La3ScO6 [Amm2, #38], neutral antisite scandium on the lanthanum sublattice (site 2 of 2), 30-atom simulation cell by AM05 -> theoretical widest gap near the Fermi level 3.431 eV, theoretical gap between filled and empty levels 3.431 eV
InSeS [P21/c, #14], neutral oxygen interstitial defect, 24-atom simulation cell by r2SCAN -> theoretical widest gap near the Fermi level 1.645 eV, theoretical gap between filled and empty levels 1.645 eV
CaZr2TeO8 [Cmmm, #65], substitutional barium on the calcium site, 1 of 4 replaced by HSE06 -> theoretical widest gap near the Fermi level 3.867 eV, theoretical gap between filled and empty levels 3.867 eV
TiCoPtAl [R3m, #160] by HSE12s -> theoretical widest gap near the Fermi level 0.475 eV, theoretical gap between filled and empty levels 0.475 eV, largest spin moment on one atom 1.951 μB
Na2LiTaS4 [P-42m] by vdW-DF-cx -> theoretical widest gap near the Fermi level 3.092 eV, theoretical gap between filled and empty levels 3.092 eV
scandium sesquitelluride (Sc2Te3) [P-1, #2], substitutional arsenic on the tellurium site (site 1 of 6), 1 of 24 replaced by r2SCAN+D3(BJ)-ATM -> theoretical widest gap near the Fermi level 0.382 eV, theoretical gap between filled and empty levels 0.000 eV
Na2Te2O7 [Imma, #74], substitutional nitrogen on the oxygen site (3-fold site), 1 of 28 replaced by PBEsol -> theoretical widest gap near the Fermi level 0.788 eV, theoretical gap between filled and empty levels 0.788 eV
YGaAl2N4 [Pm, #6], substitutional germanium on the gallium site, 1 of 4 replaced by HSE06 -> theoretical widest gap near the Fermi level 2.917 eV, theoretical gap between filled and empty levels 0.000 eV
Ba2TiSnO6 [Fm-3m, #225], substitutional potassium on the barium site, 1 of 8 replaced by LDA -> theoretical widest gap near the Fermi level 2.950 eV, theoretical gap between filled and empty levels 0.000 eV
GaAl4PSb4 [Cm, #8], neutral vacant aluminum site (next to 1 P and 3 Sb), 30-atom simulation cell by r2SCAN -> theoretical widest gap near the Fermi level 0.450 eV, theoretical gap between filled and empty levels 0.000 eV
Gd2V2O7 [P-1, #2], neutral vacant gadolinium site (site 2 of 2), 44-atom simulation cell by HSE06 (remark: not the ground state; doubtful) -> theoretical widest gap near the Fermi level 1.472 eV
NaSrGaF6 [P312, #149], substitutional oxygen on the fluorine site, dopant: O, 16.7% by HSE06 -> theoretical widest gap near the Fermi level 3.931 eV, theoretical gap between filled and empty levels 3.931 eV, net spin moment of the cell 1 μB, largest spin moment on one atom 0.844 μB
NaGaGeO4 [I-4, #82] by DD-RSH-CAM -> theoretical widest gap near the Fermi level 7.807 eV, theoretical gap between filled and empty levels 7.807 eV
stannite-type CZGeS, substitutional arsenic on the germanium site, 1 of 5 replaced by DD-r2SCANH (remark: doubtful) -> theoretical widest gap near the Fermi level 0.789 eV [lab value: undoped Cu2ZnGeS4 (stannite, I-42m): band gap 2.25 eV (300 K, direct)]
GaGeO3 [P-31m], Sn substituting for Ga, 16.7% Sn by HSE06 -> theoretical widest gap near the Fermi level 3.041 eV, theoretical gap between filled and empty levels 0.000 eV
ScIn6AlN8 [C2/m, #12], neutral vacant indium site (site 2 of 3), 32-atom simulation cell by RS-DDH -> theoretical widest gap near the Fermi level 0.455 eV, theoretical gap between filled and empty levels 0.000 eV, net spin moment of the cell 3 μB, largest spin moment on one atom 0.378 μB
Al4C2SSe [I-4] by r2SCAN+rVV10 -> theoretical widest gap near the Fermi level 1.828 eV, theoretical gap between filled and empty levels 1.828 eV
SrAlNbO5 [C2/c, #15], substitutional tin on the niobium site, 1 of 4 replaced by HSE06 (remark: doubtful: the run may have ended in a false, metastable or unconverged electronic or spin state) -> theoretical widest gap near the Fermi level 4.414 eV, theoretical gap between filled and empty levels 0.000 eV, largest spin moment on one atom 0.168 μB
In2Al2AsSb3 [P1, #1], neutral antisite aluminum on the arsenic sublattice, 32-atom simulation cell by r2SCAN -> theoretical widest gap near the Fermi level 0.747 eV, theoretical gap between filled and empty levels 0.000 eV
WCl3Br [Immm, #71], neutral antisite chlorine on the bromine sublattice, 30-atom simulation cell by B3PW91 (remark: doubtful) -> theoretical widest gap near the Fermi level 1.480 eV
SrGa4O7 [C2/c, #15], substitutional hydrogen on the oxygen site (site 4 of 4), 1 of 14 replaced by r2SCAN+D4 -> theoretical widest gap near the Fermi level 3.717 eV, theoretical gap between filled and empty levels 0.000 eV
K3NaP2O6F2 [P-3m1, #164], neutral vacant potassium site (6-fold site), 28-atom simulation cell by PBEsol (remark: doubtful: the moment doesn't fit the electron count, so bands are partly filled on this k-mesh) -> theoretical widest gap near the Fermi level 4.861 eV, theoretical gap between filled and empty levels 0.000 eV
Na2BSO4F3 [P-1, #2], substitutional nitrogen on the oxygen site (site 2 of 4), dopant: N, 6.25% by HISS (remark: doubtful) -> theoretical widest gap near the Fermi level 4.341 eV
Ga3Al4P6As [R3m, #160] by HSEsol -> theoretical widest gap near the Fermi level 1.713 eV, theoretical gap between filled and empty levels 1.713 eV